We ran r2SCAN+rVV10 on an antiparallel bilayer of GaSe-type InS on ZrSe2 with its upper layer shifted 5/12 of the cell's long diagonal from AbC CbbC stacking (stacking letters from the bottom up, uppercase anions and lowercase cations, common strained lattice, AbC AccA at a shift of 1/3) (remark: not checked against measurements) and found that its energy relative to AbC AccA stacking is 10.41 meV per unit cell, its interlayer spacing between the facing atomic planes is 3.143 Å and its electrostatic potential step (vacuum above minus below) is -7.9 mV.